Computed values

According to PBEsol, MgSeTe₂Zn₂ (P3m1) has a calculated direct gap E_g,dir of 0.706 eV.